DFT results

According to DFT (r2SCAN), a neutral missing C atom (VC) (site 4 of 7) in Sn$_2$Si$_6$C$_7$Ge (space group Cm) (simulation box of 32 atoms) has an average outward displacement of the defect's nearest neighbors of -0.216 Å and a maximum change in position of a host atom of 1.481 Å.
At the DFT (r2SCAN) level, a neutral missing Nb atom (VNb) in ZnNb$_4$Si (space group P4/mcc) (simulation box of 24 atoms) shows an average outward displacement of the defect's nearest neighbors of -0.001 Å and a maximum change in position of a host atom of 0.200 Å.
According to DFT (r2SCAN), neutral antisite Hf on the vanadium sublattice (Hf$_{V}$) in V$_8$TiHfSi$_6$ (space group C2) (simulation box of 32 atoms) has an average outward displacement of the defect's nearest neighbors of 0.050 Å and a maximum change in position of a host atom of 0.169 Å.
According to DFT (r2SCAN), a neutral Ni vacancy in Rh2NiGe (space group Fm-3m) (32-atom cell) has an average outward displacement of the defect's nearest neighbors of 0.020 Å and a maximum change in position of a host atom of 0.055 Å.
According to DFT (r2SCAN), a neutral Bi vacancy in CsNa2Bi (space group P-3m1) (32-atom cell) has an average outward displacement of the defect's nearest neighbors of 0.080 Å and a maximum change in position of a host atom of 0.332 Å.
At the DFT (r2SCAN) level, neutral antisite Rh on the Ge sublattice (RhGe) in RhPdCaGe$_2$ (space group I$\bar{4}$m2) (simulation box of 25 atoms) shows an average outward displacement of the defect's nearest neighbors of 0.036 Å and a maximum change in position of a host atom of 0.092 Å.
At the DFT (r2SCAN) level, neutral antisite Ru on the Mo sublattice (RuMo) in Ru$_5$Mo$_2$W (space group Fmm2) (simulation box of 32 atoms) shows an average outward displacement of the defect's nearest neighbors of -0.023 Å and a maximum change in position of a host atom of 0.045 Å.
According to DFT (r2SCAN), a neutral In-on-Ti antisite in Ti3In (space group Pm-3m) (32-atom cell) has an average outward displacement of the defect's nearest neighbors of 0.029 Å and a maximum change in position of a host atom of 0.037 Å.
At the DFT (r2SCAN) level, a neutral missing Y atom (VY) (site 1 of 2) in InSc$_3$Y$_2$N$_6$ (space group Pmm2) (simulation box of 24 atoms) shows an average outward displacement of the defect's nearest neighbors of 0.109 Å and a maximum change in position of a host atom of 0.133 Å.
At the DFT (r2SCAN) level, a neutral missing O atom (VO) (next to 2 Ti) in MoTi$_2$Ba$_3$O$_9$ (space group P$\bar{3}$m1) (simulation box of 30 atoms) shows an average outward displacement of the defect's nearest neighbors of 0.203 Å and a maximum change in position of a host atom of 0.204 Å.
At the DFT (r2SCAN) level, neutral antisite Al on the Sc sublattice (AlSc) (8-fold site) in AlZnAg$_2$Sc$_4$ (space group R$\bar{3}$m) (simulation box of 32 atoms) shows an average outward displacement of the defect's nearest neighbors of -0.080 Å and a maximum change in position of a host atom of 0.247 Å.
At the DFT (r2SCAN) level, a neutral missing C atom (VC) in hafnium indium carbide MAX phase (space group P6$_3$/mmc) (simulation box of 32 atoms) shows an average outward displacement of the defect's nearest neighbors of 0.071 Å and a maximum change in position of a host atom of 0.073 Å.
According to r2SCAN+D3(BJ), a neutral missing Se atom (VSe) (site 2 of 4) in ZrHf$_3$S$_2$Se$_6$ (space group Cm) (simulation box of 36 atoms) has an average outward displacement of the defect's nearest neighbors of 0.360 Å and a maximum change in position of a host atom of 0.375 Å.
According to DFT (r2SCAN), neutral antisite P on the Si sublattice (PSi) in Nb$_5$Si$_2$P (space group Fmmm) (simulation box of 32 atoms) has an average outward displacement of the defect's nearest neighbors of -0.014 Å and a maximum change in position of a host atom of 0.022 Å.
At the DFT (r2SCAN) level, a neutral Li vacancy in Li4Sr3Si2N6 (space group C2/m) (45-atom cell) shows an average outward displacement of the defect's nearest neighbors of -0.004 Å and a maximum change in position of a host atom of 0.682 Å.
At the DFT-PBEsol level, a neutral missing Ti atom (VTi) (14-fold site) in Pd$_4$MnTi$_3$ (space group P4/mmm) (simulation box of 32 atoms) shows an average outward displacement of the defect's nearest neighbors of -0.053 Å and a maximum change in position of a host atom of 0.289 Å.